DFT results

wurtzite gallium(III) nitride, substitutional lithium impurity at the gallium site (Li<sub>Ga</sub>), neutral, 2 unpaired electrons / DFT (r2SCAN) / Li off-centering distance d<sub>off</sub> 0.07 Å